First-principles data

We ran r²SCAN+rVV10 on a cluster of 5 Nb atoms on graphene (most favorable adsorption geometry found, cluster unreacted with the surface) (remark: this method missed its lab check) and found that its Eb = [n E_adatom/slab − E_cluster/slab − (n − 1) E_slab]/n is 2.74 eV, its detachment energy of one atom to an isolated adatom is 3.92 eV, its energy per atom relative to the bulk metal is 2.72 eV, its Eb/n relative to isolated gas-phase atoms (positive = bound) is 4.04 eV and its reaction energy for dissociation into adsorbed fragments of 3 and 2 atoms is 4.69 eV.
When Nb2 cluster adsorbed on the bare theta-TaN(0001) surface with Ta termination (most favorable adsorption geometry found, cluster unreacted with the surface) is calculated with DFT (PBEsol) (remark: the same calculation in r2SCAN+rVV10 missed its lab check), the Eb = [n E_adatom/slab − E_cluster/slab − (n − 1) E_slab]/n is 0.58 eV, the detachment energy of one atom to an isolated adatom is 1.15 eV and the energy per atom relative to the bulk metal is 0.53 eV.
When a 2-atom Sn cluster on monolayer 1T-PtSe2 (lowest form found, unreacted with the surface) is calculated with r²SCAN+rVV10 (remark: this method missed its lab check), the Eb = [n E_adatom/slab − E_cluster/slab − (n − 1) E_slab]/n is 0.53 eV, the detachment energy of one atom to an isolated adatom is 1.06 eV and the Eb/n relative to isolated gas-phase atoms (positive = bound) is 2.16 eV.
We ran HSE06+D3(BJ)//r²SCAN+rVV10 on Co_2 supported on CH3-passivated Si(111), every top-layer Si atom capped by a single CH3 (most favorable adsorption geometry found, cluster unreacted with the surface) (remark: the same calculation in r2SCAN+rVV10 missed its lab check; may include a change of the surface itself; an atom lies within the surface; the lowest form lies wholly beneath the top layer; includes the cost of raising sunken adatoms to the surface; a much lower form may have been missed; the flat form isn't level) and found that its Eb = [n E_adatom/slab − E_cluster/slab − (n − 1) E_slab]/n is 0.03 eV and its detachment energy of one atom to an isolated adatom is 0.06 eV.
We ran HSE06+D3(BJ)//r²SCAN+rVV10 on an adsorbed W4 cluster on otherwise adsorbate-free wurtzite ZnO(10-10) (most favorable adsorption geometry found, cluster unreacted with the surface) (remark: the same calculation in r2SCAN+rVV10 missed its lab check; rests on an intact structure that is metastable against reacting with the surface; the program warned about an electronic state) and found that its Eb = [n E_adatom/slab − E_cluster/slab − (n − 1) E_slab]/n is 2.18 eV.
When Ru 2-atom cluster supported on TiN(111) with a complete NH layer occupying the next layer of N sites (most favorable adsorption geometry found, cluster unreacted with the surface) is calculated with RPBE (remark: the same calculation in r2SCAN+rVV10 missed its lab check; the intact adatom is only metastable; rests on an intact structure that is metastable against reacting with the surface; an idealized termination), the Eb = [n E_adatom/slab − E_cluster/slab − (n − 1) E_slab]/n is -0.03 eV and the detachment energy of one atom to an isolated adatom is -0.06 eV.
When a 5-atom Mg cluster on bare C54 TiSi2, (001) face (most favorable adsorption geometry found, cluster unreacted with the surface) is calculated with DFT (PBEsol) (remark: the same calculation in r2SCAN+rVV10 missed its lab check; rests on an intact structure that is metastable against reacting with the surface; the thin slab distorts; the surface is metastable, as it has a lower form), the Eb = [n E_adatom/slab − E_cluster/slab − (n − 1) E_slab]/n is 0.48 eV, the detachment energy of one atom to an isolated adatom is 0.59 eV, the energy per atom relative to the bulk metal is 0.06 eV, the Eb/n relative to isolated gas-phase atoms (positive = bound) is 1.65 eV and the reaction energy for dissociation into adsorbed fragments of 3 and 2 atoms is 0.69 eV.
When a 4-atom Cu cluster on bare RuO2(110) (lowest form found, unreacted with the surface) is calculated with r²SCAN+rVV10 (remark: this method missed its lab check; the slab's magnetism may be an artefact), the Eb = [n E_adatom/slab − E_cluster/slab − (n − 1) E_slab]/n is 0.78 eV and the detachment energy of one atom to an isolated adatom is 1.28 eV.
We ran DFT (PBEsol) on a cluster of 3 indium atoms on the otherwise adsorbate-free (110) face of rutile TiO2 (most favorable adsorption geometry found, cluster unreacted with the surface) (remark: the same calculation in r2SCAN+rVV10 missed its lab check; the program warned about an electronic state; depends on the slab's thickness) and found that its Eb = [n E_adatom/slab − E_cluster/slab − (n − 1) E_slab]/n is -0.28 eV, its detachment energy of one atom to an isolated adatom is -0.45 eV and its Eb/n relative to isolated gas-phase atoms (positive = bound) is 2.40 eV.
When Mg_2 on clean GaN(10-10) (most favorable adsorption geometry found, cluster unreacted with the surface) is calculated with HSE06+D3(BJ)//r²SCAN+rVV10 (remark: the same calculation in r2SCAN+rVV10 missed its lab check; the intact adatom is only metastable), the Eb = [n E_adatom/slab − E_cluster/slab − (n − 1) E_slab]/n is -0.04 eV and the detachment energy of one atom to an isolated adatom is -0.08 eV.
When Fe_6 cluster on monolayer MoSe2 (most favorable adsorption geometry found, cluster unreacted with the surface) is calculated with HSE06+D3(BJ)//r²SCAN+rVV10 (remark: the same calculation in r2SCAN+rVV10 missed its lab check; rests on an intact structure that is metastable against reacting with the surface), the Eb = [n E_adatom/slab − E_cluster/slab − (n − 1) E_slab]/n is 1.07 eV, the Eb/n relative to isolated gas-phase atoms (positive = bound) is 1.95 eV and the reaction energy for dissociation into adsorbed fragments of 4 and 2 atoms is 2.79 eV.
We ran DFT (PBEsol) on a 6-atom W cluster on bare hexagonal La2O3(0001) (lowest form found, unreacted with the surface) (remark: the same calculation in r2SCAN+rVV10 missed its lab check; rests on an intact structure that is metastable against reacting with the surface) and found that its Eb = [n E_adatom/slab − E_cluster/slab − (n − 1) E_slab]/n is 3.08 eV, its detachment energy of one atom to an isolated adatom is 4.16 eV, its energy per atom relative to the bulk metal is 2.88 eV, its Eb/n relative to isolated gas-phase atoms (positive = bound) is 6.26 eV and its reaction energy for dissociation into adsorbed fragments of 3 and 3 atoms is 5.19 eV.
When a 2-atom Pd cluster on Ir(111) (lowest form found, unreacted with the surface) is calculated with r²SCAN+rVV10 (remark: this method missed its lab check), the Eb = [n E_adatom/slab − E_cluster/slab − (n − 1) E_slab]/n is 0.09 eV, the detachment energy of one atom to an isolated adatom is 0.18 eV and the Eb/n relative to isolated gas-phase atoms (positive = bound) is 4.10 eV.
We ran r²SCAN+rVV10 on a 2-atom Mg cluster on bare ZrN(100) (lowest form found, unreacted with the surface) (remark: this method missed its lab check) and found that its Eb = [n E_adatom/slab − E_cluster/slab − (n − 1) E_slab]/n is 0.23 eV, its detachment energy of one atom to an isolated adatom is 0.46 eV, its energy per atom relative to the bulk metal is 0.31 eV and its Eb/n relative to isolated gas-phase atoms (positive = bound) is 1.51 eV.
We ran RPBE on a 5-atom Mn cluster on Al(111) (lowest form found, unreacted with the surface) (remark: the same calculation in r2SCAN+rVV10 missed its lab check; rests on an intact structure that is metastable against reacting with the surface) and found that its Eb = [n E_adatom/slab − E_cluster/slab − (n − 1) E_slab]/n is 0.57 eV, its detachment energy of one atom to an isolated adatom is 0.82 eV, its Eb/n relative to isolated gas-phase atoms (positive = bound) is 2.42 eV and its reaction energy for dissociation into adsorbed fragments of 3 and 2 atoms is 0.91 eV.
When Ta_4/β-Si3N4(0001) (bare surface) (most favorable adsorption geometry found, cluster unreacted with the surface) is calculated with rev-vdW-DF2 (remark: the same calculation in r2SCAN+rVV10 missed its lab check; an atom lies within the surface; the intact adatom is only metastable; rests on an intact structure that is metastable against reacting with the surface; a cluster fell apart in this method; the surface is metastable, as it has a lower form), the Eb = [n E_adatom/slab − E_cluster/slab − (n − 1) E_slab]/n is -0.63 eV and the detachment energy of one atom to an isolated adatom is -0.59 eV.
When an adsorbed niobium cluster of 2 atoms on clean α-Al2O3(0001) (most favorable adsorption geometry found, cluster unreacted with the surface) is calculated with DFT (PBEsol) (remark: the same calculation in r2SCAN+rVV10 missed its lab check), the Eb = [n E_adatom/slab − E_cluster/slab − (n − 1) E_slab]/n is 0.99 eV, the detachment energy of one atom to an isolated adatom is 1.99 eV and the energy per atom relative to the bulk metal is 3.21 eV.
When Mn_5 on low-temperature (α) cristobalite SiO2(101), 4.9 F·nm⁻² (most favorable adsorption geometry found, cluster unreacted with the surface) is calculated with r²SCAN+rVV10 (remark: this method missed its lab check; a much lower form may have been missed; rests on an intact structure that is metastable against reacting with the surface; the flat form may be barely stable, or a saddle; the flat form isn't level), the Eb = [n E_adatom/slab − E_cluster/slab − (n − 1) E_slab]/n is 1.29 eV, the detachment energy of one atom to an isolated adatom is 2.28 eV, the Eb/n relative to isolated gas-phase atoms (positive = bound) is 1.44 eV and the reaction energy for dissociation into adsorbed fragments of 3 and 2 atoms is 2.81 eV.
When a 3-atom magnesium nucleus on the clean monoclinic HfO2(-111) surface (most favorable adsorption geometry found, cluster unreacted with the surface) is calculated with rev-vdW-DF2 (remark: the same calculation in r2SCAN+rVV10 missed its lab check; rests on an intact structure that is metastable against reacting with the surface), the Eb = [n E_adatom/slab − E_cluster/slab − (n − 1) E_slab]/n is 0.16 eV and the detachment energy of one atom to an isolated adatom is 0.55 eV.
When a 4-atom Mg cluster on bare tetragonal W2N(001), of the β-Mo2N type (lowest form found, unreacted with the surface) is calculated with r²SCAN+rVV10 (remark: this method missed its lab check; a larger cell may hold a lower, longer shape; the program warned about an electronic state; the slab's magnetism may be an artefact; the surface is metastable, as it has a lower form), the Eb = [n E_adatom/slab − E_cluster/slab − (n − 1) E_slab]/n is 0.32 eV and the detachment energy of one atom to an isolated adatom is 0.67 eV.
When Sn2 adsorbed on single-layer 1T-HfS2 (most favorable adsorption geometry found, cluster unreacted with the surface) is calculated with DFT (PBEsol) (remark: the same calculation in r2SCAN+rVV10 missed its lab check), the Eb = [n E_adatom/slab − E_cluster/slab − (n − 1) E_slab]/n is -0.12 eV and the detachment energy of one atom to an isolated adatom is -0.23 eV.
We ran DFT (PBEsol) on a 5-atom Nb cluster on bare GaAs(110) (lowest form found, unreacted with the surface) (remark: the same calculation in r2SCAN+rVV10 missed its lab check; an atom lies within the surface; rests on an intact structure that is metastable against reacting with the surface) and found that its Eb = [n E_adatom/slab − E_cluster/slab − (n − 1) E_slab]/n is 1.27 eV, its energy per atom relative to the bulk metal is 1.26 eV and its reaction energy for dissociation into adsorbed fragments of 3 and 2 atoms is 1.10 eV.
We ran r²SCAN+rVV10 on Au_2 on W(110)-(2×1)-O (0.5 ML, threefold hollow sites) (most favorable adsorption geometry found, cluster unreacted with the surface) (remark: this method missed its lab check) and found that its Eb = [n E_adatom/slab − E_cluster/slab − (n − 1) E_slab]/n is 0.08 eV, its detachment energy of one atom to an isolated adatom is 0.16 eV, its energy per atom relative to the bulk metal is 0.25 eV and its Eb/n relative to isolated gas-phase atoms (positive = bound) is 3.57 eV.